DFT results

LDA on r2SCAN+rVV10 geometries gives a wurtzite Al₀.₆₇Sc₀.₃₃N(0001) thin-film capacitor with its top and bottom Al(111) electrodes shorted together (8 cation planes thick, ordered alloy with zigzag chains of the rarer cation, fcc Al strained to fit the film, abrupt single-domain model, with 2/3 N added for each outermost cation at its top interface, polarized toward the top interface) (remark: not checked against measurements; an electrode reconstructed; an electrode reconstructed in the reference capacitor; includes any change in the interface's reconstruction) an energy of the N-enriched interface relative to the stoichiometric one (N₂ reservoir at 0 K, no corrections) of -2.87 eV per N added.